Computed values

crystal; system; theory; remark; core-level O 1s binding energy (from the vacuum level of the adsorbate-free surface, calibrated to one measured line) [eV]; core-level O 1s binding-energy shift (relative to the substrate's own line) [eV]
monoclinic HfO₂(1̄11) hydroxylated to 2.3 bridged and 2.3 terminal OH groups/nm²; "surface O atom (bonded to Hf, and to S of the adsorbate; accepting an H bond from O; 0.2 Å above the adsorbate-free surface's top heavy atom) beside reacted SOCl2 (split into ClOS (on Hf and O) and Cl (on Hf)), areal coverage of 0.76 per square nanometer"; HSE06 ΔSCF on r2SCAN+rVV10 geometries; "its lab check passed, but had no case like this; other products may be lower"; 537.94; 2.74
a-SiO₂ (4.1 OH/nm²); "O atom (in a molecule with no bond to the surface; bonded to C; accepting 2 H bonds from O) of intact adsorbed tBuCOOH, areal coverage of 0.69 per square nanometer"; PBEsol ΔSCF on r2SCAN+rVV10 geometries; "its lab check passed, but had no case like this; one small patch, and a learned potential made the glass; the surface is metastable, as it has a lower form"; 538.14; -0.02
hydroxylated α-Al2O3(0001), with 15.3 bridging OH per nm²; "surface O atom (bonded to 2 Al, and to Hf of the adsorbate; level with the adsorbate-free surface's top heavy atom; one of 2 alike) beside the adsorbed product of the step O-H* + O-Hf(NEtMe)3* → (O)2Hf(NEtMe)2* + HNEtMe (earlier: Hf(NEtMe)4 binds at O-H and loses NEtMe as HNEtMe), coverage 0.73 per nm²"; PBEsol ΔSCF on r2SCAN+rVV10 geometries; "its lab check passed, but had no case like this; the product may have lower forms"; 534.22; -0.12